formula  space group  system  method  total magnetic moment per atom [μ_B/atom]
IrCo<sub>2</sub>Pt  P4/nmm, no. 129  -  r2SCAN  1.22
FeAuZn  P4/nmm, no. 129  (001) slab, 9.5 Å thick layer  HSE06  0.99
Fe3B2  P4/mbm  (101) surface, 5.0 Å film  PBEsol  1.02
Ti5Zn4Al  P4/mmm  -  HISS  0.49